Calculated properties

rock-salt MgO with 2 Ga and 2 Li on Mg sites in a 16-formula-unit supercell, lowest-energy config. found, stress = 0, SG P4/mmm, pseudocubic a ≤ b ≤ c
functional: PBEsol on r²SCAN+rVV10 geometries
remark: not checked against measurements
mean Born effective charge Z*aa of Ga: 3.42 e
average Born effective charge of Ga along the b axis: 2.88 e
⟨Z*cc⟩ of Ga: 2.88 e
mean Born effective charge Z*aa of O: -2.02 e
average Born effective charge of O along the b axis: -1.98 e
⟨Z*cc⟩ of O: -1.98 e